[r2SCAN] HgCu4Gd (F-43m, no. 216): K_0 = 117 GPa
[PBEsol] L21 Ni2MgSb: K_0 = 128 GPa
[r2SCAN+U] NiSrF6 (R-3m, no. 166): K_0 = 67 GPa
[r2SCAN] Y4S3 (Cmmm, no. 65): K_0 = 84 GPa